Simulation summary

HfSiO4 glass, reaction Hf-O + H2 → Hf-H + H-O of one molecule with one Hf-O bond, at one 2.24 Å bond picked as typical, with the attacked Hf bonded to 6 O, and the leaving O to 1 Si and 2 Hf at angles of 104° and 127° to the bond, before the molecule comes by r²SCAN+rVV10 (remark: a learned potential made the glass) → q_Bader(attacked Hf) 2.66 e, partial charge (Bader) on the leaving O -1.51 e
HfO2 glass, reaction Hf-O + CH3OH → Hf-OCH3 + H-O of one molecule with one Hf-O bond, at one 2.12 Å bond picked as typical, with the attacked Hf bonded to 6 O, and the leaving O to 4 Hf at angles of 89°, 102° and 137° to the bond, in the product by r²SCAN+rVV10 (remark: a learned potential made the glass; other bonds change too; the molecule falls apart with no barrier) → q_Bader(attacked Hf) 2.59 e, partial charge (Bader) on the leaving O -1.31 e, partial charge (Bader) on the molecule's O -1.28 e, Bader charge on the transferred H atom 0.62 e